Simulation summary

one Ca atom on free-standing graphene with a V_1 defect (single C vacancy) by r2SCAN+rVV10 (remark: this method missed its lab check) → binding energy (at its deepest site, against the free atom, positive if bound) 3.66 eV, energy relative to the free atom (at the transition state for passing through) 2.28 eV, energy relative to bulk Ca (at its deepest site) -1.42 eV, energy relative to bulk Ca (at the transition state for passing through) 4.52 eV, energy relative to an adatom on the pristine sheet (at its deepest site) -2.47 eV, energy relative to an adatom on the pristine sheet (at the transition state for passing through) 3.48 eV
TiF₄ + AlH(CH₃)₂ → TiHF₃ + Al(CH₃)₂F (gas-phase ligand exchange) by CCSD(T)//ωB97X-D3(BJ) (remark: not checked against measurements) → reaction enthalpy at 298 K -4.2 kJ/mol
the gas-phase silylation Mo(CH2CHCH2)Cp(CO)2 + SiH4 → Mo(SiH3)Cp(CO)2 + CH3CHCH2 by PBE0-D3(BJ)//ωB97X-D3(BJ) (remark: not checked against measurements; part of the path wasn't followed, so the barrier may be higher) → activation enthalpy at 298 K (from separated reactants, singlet path) 102.6 kJ/mol
α-quartz SiO2 [P3221], Se on O's site, charge -1, spin 1/2, about C1 symmetry, nucleus: Se with 2 Si at 2.15 to 2.43 Å, part of the defect, 2.43 Å from the atom with the most spin by hybrid DFT (HSE06) (remark: this charge is never the stable one; the isotropic part lacks core polarization; in a test radical the isotropic part was over 25% off the all-electron value) → isotropic ⁷⁷Se hyperfine coupling a 217 MHz, axial ⁷⁷Se hyperfine coupling b (A∥ = a + 2b) 125 MHz
the aqueous equilibrium [In(H2O)6]³⁺ + CN⁻ ⇌ [In(CN)(H2O)6]²⁺, ligand, in any protonation state: cyanide by ωB97M-V/C-PCM//B3LYP-D4 with no outer waters (remark: the same calculation in ωB97M-V/SMD missed its lab check) → log10 of the binding constant at 25 °C 18.1
CN adsorbed on Al/Ni-terminated NiAl(110) precovered with 6.4 CN per nm², 0.94 nm² cell by optB88-vdW//rev-vdW-DF2 (remark: the same calculation in rev-vdW-DF2 missed its lab check on clean surfaces; the layer rearranges into a higher form than its reference, and a lower one may exist) → formation energy (against CH4(g), NH3(g) and H2(g)) 2.93 eV, change in adsorption energy from the clean surface (positive if weaker) 0.75 eV
asymmetric 48.9° grain boundary (1 -4 0)/(-10 -2 7) (Σ51) in fluorite AuAl2 by r2SCAN + Landauer transport (remark: this method missed its lab check on pure metals' clean boundaries) → specific resistance 1.23 fΩ m², mean electron reflection probability (incident from the (1 -4 0) grain) 47.7 %, mean electron reflection probability (incident from the (-10 -2 7) grain) 47.0 %, Landauer conductance per area 0.3835 ×10¹⁵ S/m²
hydroxylated bixbyite In2O3(111), with 3.4 bridging OH per nm², reaction O-H* + ZnCl2 → O-ZnCl* + HCl (first ligand exchange), 1.78 nm² cell by rev-vdW-DF2//r2SCAN+rVV10 (remark: r2SCAN+rVV10 missed its lab check on barriers) → activation barrier (from the adsorbed state) 1.80 eV, transition-state energy (relative to the separated reactants) -0.15 eV, reverse barrier (from an intermediate) 0.36 eV, overall barrier (largest rise from any state to a later one, desorption included) 2.01 eV
Cd-doped tetragonal (P42/nmc) ZrO₂ with Cd on 6.25% of cation sites and compensating vacancies on 3.12% of O sites, fully relaxed, single Zr₃₀Cd₂O₆₂ SQS by r2SCAN+rVV10 (remark: not checked against measurements) → mean optical permittivity 5.04
substitutional defect Cu_Mo in an unsupported 2H-MoSe₂ sheet one monolayer thick by r2SCAN+rVV10 (remark: such values missed their lab check) → transition level above valence band (-1/-2) 1.91 eV, transition level below conduction band (-1/-2) -0.34 eV, transition level relative to the vacuum level (-1/-2) -3.67 eV
the reaction Al(N(CH3)2)* → Al* + N(CH3)2* on Mo(111) by RPBE//rev-vdW-DF2 → activation barrier from the adsorbed reactant 0.33 eV
zinc blende AlN with Ca on 4.17% of the cation sites and Hf on 4.17% of the cation sites, stress-free, one quasi-random Al44Ca2Hf2N48 cell by DFT (r2SCAN) (remark: not checked against measurements) → energy relative to the wurtzite phase 72.6 meV per formula unit
H adsorbed on clean Si(100)-p(2×2) with tilted dimers, 13.5 atoms/nm², reaction H(g) → H(surface), surface area of 1.18 nm² per cell by r2SCAN+rVV10 (remark: this method missed its lab check on metals; a rebuilt layer, which a real surface needn't reach) → mean reaction energy (from zero up to this coverage) -2.89 eV
TaI₅(g) + 13/4 SiH₂I₂(g) → TaSi₂(s) + 5/4 SiI₄(g) + 13/2 HI(g) by CCSD(T) with measured sublimation enthalpies and rev-vdW-DF2's formation energy of the solid → reaction enthalpy at 298 K 2.04 eV
In–Sb bond cleavage in InCl₂(H₂O)-SbH₂ (a cluster model of InSb) by OH⁻ in aqueous solution, 3 additional explicit water molecules, 1 M etchant, hydrolysis by ωB97M-V/SMD//B3LYP-D4 (remark: this method missed its lab check; the change with temperature is unreliable; the metal has fewer neighbors than in many solids, so may react far more easily than its film; the metal may hold too few waters; ωB97M-V's barriers on metals are below measured ones) → Gibbs energy barrier at 80 °C (largest rise from the reactants or any minimum reached first) 122.0 kJ/mol, log10 of the Eyring rate per bond in s⁻¹ (80 °C, 1 mol/L of etchant) -5.2
hafnium disilicide [Cmcm], Si-rich by 0.2 at.% by r2SCAN + dilute-defect thermodynamics (remark: this method missed its lab check on diffusion in compounds) → effective activation energy at 300 °C of diffusion by the Si vacancy, formation plus migration (along b) 2.71 eV, effective activation energy at 300 °C of diffusion by the Hf antisite-vacancy pair, formation plus migration (along b) 7.53 eV, effective activation energy at 300 °C of diffusion by the Si interstitial, formation plus migration (along b) 4.60 eV
gaseous BMe(NEt2)⁻, singlet, anion of: (diethylamido)(methyl)boron by ωB97X-D3(BJ) (remark: more diffuse functions might bind the anion more; the ion is at best metastable) → zero-point energy 4.843 eV
polar orthorhombic Pca2_1 phase of ZrO₂ with 12.5% of its cations replaced by La plane by plane in adjacent planes normal to its a axis and 3.12% of its O sites vacant for charge compensation, mechanically free, Zr₂₈La₄O₆₂ cell, monodomain, long axis as 1, polarization as 3, sign of P taken from the fluorite reference by DFT-PBEsol (remark: not checked against measurements; a more distorted form of the stress-free polar phase is lower) → elastic constant C44 56 GPa, elastic constant C55 55 GPa, elastic constant C66 66 GPa
body-centered cubic W₀.₈₃₃Re₀.₁₆₇ random alloy midway through 1/2[1-11] slip on the (110) plane, unsegregated by DFT (r2SCAN) (remark: not checked against measurements) → generalized stacking fault energy 1624 mJ/m²
amorphous ZrO2 on amorphous Al2O3, O atom (bonded to 3 Al at 1.73 to 2.00 Å; 4.0 Å from the defect's centre; 2.6 Å into the amorphous Al2O3 from the interface) at interstitial H (charge -1; 0.3 Å into the amorphous ZrO2 from the interface) in a stack by r2SCAN ΔSCF on HSE06 geometries (remark: atoms' shifts narrowly missed their lab check; one small model of the interface; includes this model's interface dipole) → core-level O 1s binding-energy shift (relative to the mean line inside the amorphous ZrO2 without the defect) 0.23 eV
dissociative electron ionisation of an isolated SnCl₂(C₂H₄) molecule into SnCl₂⁺, neutral C₂H₄ and 2 outgoing electrons by PBE0-D3(BJ)//ωB97X-D3(BJ) (remark: not checked against measurements) → thermochemical threshold energy at 0 K 10.23 eV
gas-phase dissociation Sn(allyl)Me3 → Sn(allyl)Me2 + CH3 by B2GP-PLYP-D3(BJ)//ωB97X-D3(BJ) (remark: not checked against measurements) → bond dissociation energy at 0 K 2.88 eV
gas-phase dissociative electron attachment e⁻ + MnMe(CO)2 → Mn(CO)2⁻ + CH3 by r2SCAN-D4//ωB97X-D3(BJ) (remark: not checked against measurements; a ground state's spin is unsure) → thermochemical threshold energy at 0 K 0.88 eV
Si(001)-2×1 surface with a single subsurface Ge atom beneath the reactive site, otherwise clean, reaction SiH2* → SiH* + H* (decomposition of an adsorbed fragment; the group's H moves to a surface Si atom that is two bonds from its site) bridging the two atoms of one dimer (Si and Si), A = 2.36 nm² per surface cell by r2SCAN+rVV10 → H-Si distance at the transition state (a bond that the reaction forms) 1.66 Å, Si-H distance at the transition state (a bond that the reaction breaks) 2.05 Å, lower bound on the transition state's imaginary frequency 827 cm-1
Ir(111) slab with a single Ga-for-Ir substitution at 4.4 Å depth by rev-vdW-DF2 (remark: this method missed its lab check on pure metals) → substitution energy (Ga taken from gaseous GaH3 minus 3/2 H2, Ir returned to solid Ir) -1.60 eV
the reaction BHN(CH3)2* → N(CH3)2* + BH* on W(110) by RPBE//rev-vdW-DF2 (remark: not checked against measurements) → reaction energy (each species adsorbed separately) 0.43 eV
amorphous mixed oxide of indium, gallium and zinc in the atomic proportions 1:3:2, O atom (bonded to 3 Ga at 1.85 to 1.92 Å), pristine, quenched model 1 by LAK on r2SCAN geometries (remark: such values missed their lab check; a learned potential made the glass) → quadrupole coupling C_Q of ¹⁷O 5.05 MHz
gaseous CoCl(PH3), name: chloro(phosphine)cobalt by ωB97M-V//ωB97X-D3(BJ) (remark: not checked against measurements) → adiabatic electron affinity 0.66 eV
HCO⁺ + O dissociation channel of the isolated, rearranged O₂CH⁺ ion, parent molecule: the neutral radical of the formato ligand by ωB97M-V//ωB97X-D3(BJ) (remark: not checked against measurements) → dissociation energy at 0 K 5.02 eV
fluorinated β-Ga2O3(010), with 2.9 terminal F and 8.7 bridging F per nm², surface F atom (bonded to Ga; level with the surface's top heavy atom; one of 4 alike) by PBEsol ΔSCF on r2SCAN+rVV10 geometries (remark: its lab check passed, but had no case like this; the surface is metastable, as it has a lower form) → core-level F 1s binding energy (from the vacuum level, calibrated to one measured line) 690.63 eV
[V(OH)(H₂O)₅]²⁺(aq) ⇌ [V(OH)₂(H₂O)₄]⁺(aq) + H⁺(aq) by r2SCAN-D4/SMD//B3LYP-D4 with 12 explicit outer waters (remark: the same calculation in ωB97M-V/SMD missed its lab check; the method's mean absolute error on like measurements is 2.6 log units) → pKa at 25 °C 1.4
amorphous In-Ga oxide (In:Ga = 2:1), O atom (bonded to 2 In and 1 Ga; to 3 In and 1 Ga without the defect; 3.94 Å from the defect) at interstitial H (charge +1; as a hydroxyl; nearest metals In at 2.6 Å, In at 2.6 Å, In at 2.9 Å, In at 3.2 Å and Ga at 3.4 Å) by DFT (r2SCAN) (remark: not checked against measurements; a learned potential made the glass; without the cell's charged background, about 0.2 eV higher per unit of positive charge; with the core hole its sign may differ) → initial-state O 1s binding-energy shift (relative to its element's mean in the defect-free film) 0.63 eV, initial-state O 1s binding-energy shift (relative to the same atom without the defect) 0.39 eV